DFT results

Calculations on a Cd-for-Tl substitution in Li3TlTe3 (Pm-3m) (site fraction 1/4) with DFT (r2SCAN) (remark: doubtful) yield a near-Fermi-level density of states (DOS, window half-width ≈ 0.4 eV) of 0.385 states/eV per atom. With DFT (PBE), we obtain for ordered Ta1.5Nb1.5S2O2 (Pm) a near-Fermi-level density of states (DOS, window half-width ≈ 0.4 eV) of 0.396 states/eV per atom. With DFT (LDA), we obtain for Pt2Pd2AlZn3 (Fmm2) a near-Fermi-level density of states (DOS, window half-width ≈ 0.4 eV) of 0.239 states/eV per atom. With DFT (PBE), we obtain for titanium nickelide (TiNi) (P4/mmm) a near-Fermi-level density of states (DOS, window half-width ≈ 0.4 eV) of 1.406 states/eV per atom, an isotropically averaged Drude plasma energy of 5.788 eV, a Drude ħω_p (ab-plane component) of 5.709 eV, a c-axis unscreened plasma energy of 5.944 eV, a direction-averaged ρλ of 5.320 10⁻¹⁶ Ω m² and a ρ_0λ within the basal plane of 5.429 10⁻¹⁶ Ω m².